Relaxed structures from a DFT study of vanadium (V, which isn't a vacancy) on Al's site in InAl3P4 (P-43m)

They can include metastable forms and reference structures, such as a clean host or a free molecule. Learned potentials proposed many of the starting structures, and made any amorphous part.

A periodic cell (Al17In6P24V, charge +2), relaxed in DD-RSH-CAM:
48
Lattice="-5.5794 -5.5794 5.5794 -5.5794 5.5794 5.5794 -5.5794 0 -11.1589" pbc="T T T"
P -7.005 1.535 -7.108
P -9.717 4.137 -7.014
Al -8.361 -2.73 -5.605
In -11.132 -0.007 -5.579
In -5.52 0.009 -5.585
Al -8.38 2.851 -5.553
P -7.027 -1.439 -4.147
P -9.7 1.468 -4.141
P -9.745 -4.038 -4.041
P -12.599 -1.523 -4.041
V -11.165 -2.777 -2.784
Al -8.345 0.031 -2.846
Al -2.79 -0.012 -2.789
Al -11.159 2.792 -2.79
Al -5.583 2.784 -2.764
Al -13.976 0.03 -2.733
P -7.018 -4.111 -1.471
P -9.723 -1.525 -1.538
P -4.115 -1.47 -1.462
P -7.045 1.436 -1.455
P -9.7 4.107 -1.458
P -12.622 1.472 -1.44
Al -8.344 -2.84 0.017
In -11.19 -0.005 -0.003
In -5.572 -0.015 -0.009
In -0.06 0.009 0.001
Al -8.361 2.775 0.003
P -7.043 -1.461 1.44
P -9.689 1.421 1.434
P -9.704 -4.112 1.473
P -12.615 -1.442 1.479
P -4.145 1.468 1.472
P -7.045 4.114 1.46
Al -2.804 -0.008 2.731
Al -5.577 -2.793 2.764
Al -13.936 -0.008 2.848
Al -8.37 -0.025 2.789
Al -11.133 2.786 2.764
Al -5.611 2.786 2.814
P -7.036 -4.109 4.108
P -9.695 -1.462 4.136
P -4.124 -1.444 4.105
P -7.053 1.421 4.147
Al -8.397 -2.841 5.563
In -11.165 -0.014 5.583
Al -8.379 2.775 5.579
P -9.697 1.437 7.035
P -7.037 4.109 7.038

A periodic cell (Al17In6P24V, charge +1, net moment 1 μB), relaxed in DD-RSH-CAM:
48
Lattice="-5.5794 -5.5794 5.5794 -5.5794 5.5794 5.5794 -5.5794 0 -11.1589" pbc="T T T"
P -7.084 1.503 -7.077
P -9.729 4.146 -7.005
Al -8.345 -2.757 -5.6
In -11.156 -0.03 -5.552
In -5.542 0.032 -5.612
Al -8.398 2.823 -5.556
P -7.014 -1.43 -4.155
P -9.664 -4.073 -4.076
P -9.713 1.458 -4.126
V -11.162 -2.786 -2.783
Al -8.336 0.029 -2.828
Al -2.79 -0.01 -2.79
Al -11.161 2.794 -2.789
Al -5.574 2.786 -2.787
P -7.009 -4.121 -1.466
P -9.647 -1.5 -1.512
P -4.118 -1.468 -1.463
P -12.612 1.46 -1.454
P -7.031 1.456 -1.46
P -9.695 4.118 -1.464
Al -8.332 -2.82 0.012
In -11.165 -0.028 -0.03
In -5.581 -0.013 -0.01
In -0.037 0.032 0.028
Al -8.365 2.782 -0.003
P -9.697 1.426 1.429
P -9.693 -4.116 1.458
P -12.609 -1.456 1.457
P -7.038 -1.458 1.457
P -1.464 -1.46 1.463
P -4.152 1.458 1.466
P -7.042 4.114 1.46
Al -5.588 -2.793 2.787
Al -13.92 -0.01 2.817
Al -8.37 -0.01 2.79
Al -2.821 -0.012 2.762
Al -11.141 2.788 2.763
Al -5.602 2.788 2.815
P -7.049 -4.115 4.122
P -9.701 -1.46 4.12
P -4.131 -1.459 4.124
P -7.044 1.427 4.151
Al -8.408 -2.819 5.57
In -11.155 -0.013 5.584
Al -8.376 2.782 5.583
P -9.71 1.456 7.041
P -7.092 -1.499 7.093
Al -8.406 0.027 8.407

A periodic cell (Al17In6P24V, net moment 2 μB), relaxed in DD-RSH-CAM:
48
Lattice="-5.5794 -5.5794 5.5794 -5.5794 5.5794 5.5794 -5.5794 0 -11.1589" pbc="T T T"
P -7.085 1.444 -7.028
In -11.159 -5.575 -5.572
Al -8.35 -2.788 -5.588
In -5.58 0.004 -5.59
Al -8.391 2.787 -5.568
P -9.66 -4.134 -4.13
P -7.026 -1.456 -4.122
P -9.716 1.454 -4.116
V -11.161 -2.785 -2.786
Al -8.347 0.019 -2.799
Al -2.789 -0.002 -2.791
Al -11.164 2.794 -2.789
P -7.032 -4.124 -1.457
P -4.119 -1.458 -1.457
P -9.648 -1.446 -1.452
P -12.61 1.454 -1.46
P -7.022 1.465 -1.46
P -9.699 4.122 -1.46
Al -8.349 -2.793 0.012
In -11.148 -0.008 -0.012
In -5.582 -0.006 0
Al -8.367 2.788 -0.006
P -12.61 -1.463 1.444
P -9.696 -4.128 1.451
P -7.036 -1.454 1.47
P -1.463 -1.454 1.458
P -9.7 1.457 1.451
P -4.129 1.455 1.457
P -7.038 4.12 1.454
Al -11.154 -2.791 2.775
Al -5.592 -2.791 2.802
Al -13.929 -0.013 2.79
Al -8.371 0.005 2.791
Al -2.814 -0.015 2.792
Al -11.152 2.787 2.79
Al -5.586 2.788 2.79
P -7.048 -4.126 4.131
P -9.708 -1.458 4.108
P -4.134 -1.469 4.134
P -7.041 1.458 4.128
P -4.131 4.121 4.124
Al -8.392 -2.79 5.57
In -11.156 -0.005 5.577
In -5.592 -0.008 5.587
Al -8.375 2.788 5.586
P -7.089 -1.444 7.033
P -9.72 1.466 7.041
Al -8.393 0.018 8.376

A periodic cell (Al17In6P24V, charge -1, net moment 3 μB), relaxed in DD-RSH-CAM:
48
Lattice="-5.5794 -5.5794 5.5794 -5.5794 5.5794 5.5794 -5.5794 0 -11.1589" pbc="T T T"
P -7.048 -1.44 -9.686
P -9.727 -1.487 -7.003
P -7.188 1.408 -6.961
In -11.142 -5.56 -5.555
Al -8.307 -2.803 -5.602
In -5.596 0.017 -5.605
Al -8.438 2.78 -5.552
P -9.572 -4.156 -4.188
P -7.013 -1.449 -4.121
P -9.731 1.438 -4.095
V -11.167 -2.895 -2.773
Al -8.341 0.014 -2.774
Al -2.791 0.004 -2.79
Al -11.16 2.794 -2.79
P -7.026 -4.123 -1.458
P -4.122 -1.454 -1.454
P -9.627 -1.439 -1.464
P -12.59 1.441 -1.485
P -7.007 1.486 -1.465
P -9.691 4.139 -1.473
Al -8.349 -2.759 -0.008
In -11.119 -0.027 -0.041
In -5.59 0.001 0.001
Al -8.371 2.799 -0.014
P -9.682 -4.124 1.435
P -12.593 -1.479 1.422
P -9.703 1.466 1.445
P -7.034 -1.449 1.48
P -4.139 1.459 1.457
P -7.039 4.129 1.451
Al -11.139 -2.786 2.758
Al -5.603 -2.79 2.819
Al -13.901 -0.015 2.754
Al -8.372 0.021 2.79
Al -2.849 -0.021 2.82
Al -11.152 2.79 2.787
Al -5.593 2.791 2.793
P -7.06 -4.125 4.145
P -9.705 -1.452 4.1
P -7.042 1.467 4.133
P -4.148 4.13 4.118
Al -8.388 -2.76 5.59
In -11.148 0.002 5.575
In -5.618 -0.026 5.612
Al -8.371 2.8 5.595
P -7.1 -1.441 7.039
P -9.729 1.482 7.047
Al -8.391 0.008 8.351

A periodic cell (Al17In6P24V, charge -2, net moment 4 μB), relaxed in DD-RSH-CAM:
48
Lattice="-5.5794 -5.5794 5.5794 -5.5794 5.5794 5.5794 -5.5794 0 -11.1589" pbc="T T T"
P -7.037 -1.43 -9.688
P -7.191 1.407 -6.95
In -11.141 -5.549 -5.569
Al -8.312 -2.817 -5.607
In -5.592 0.033 -5.597
Al -8.43 2.764 -5.545
P -9.571 -4.157 -4.198
P -7.011 -1.457 -4.123
P -9.731 1.446 -4.091
V -11.166 -2.917 -2.774
Al -5.579 -2.787 -2.788
Al -8.352 0.006 -2.774
Al -2.793 -0.004 -2.787
Al -11.162 2.78 -2.788
P -4.12 -1.453 -1.452
P -12.593 1.445 -1.484
P -7.027 1.482 -1.463
P -9.7 4.145 -1.475
P -7.027 -4.124 -1.448
P -9.637 -1.444 -1.448
Al -8.356 -2.755 -0.002
In -11.129 -0.019 -0.03
In -5.594 -0.01 -0.005
Al -8.383 2.809 -0.016
P -9.685 -4.121 1.445
P -12.596 -1.481 1.437
P -9.707 1.467 1.448
P -4.136 1.456 1.446
P -7.029 -1.443 1.486
P -7.045 4.131 1.455
Al -11.151 -2.787 2.768
Al -5.593 -2.789 2.81
Al -13.905 0.001 2.761
Al -8.369 0.016 2.792
Al -2.846 -0.009 2.814
Al -5.585 2.797 2.786
P -7.057 -4.122 4.137
P -4.145 -1.49 4.14
P -9.712 -1.445 4.095
P -7.033 1.469 4.133
P -4.143 4.12 4.118
Al -8.385 -2.752 5.581
In -11.148 -0.011 5.581
In -5.603 -0.021 5.601
Al -8.358 2.813 5.596
P -7.091 -1.446 7.022
P -9.713 1.478 7.041
Al -8.383 0 8.348
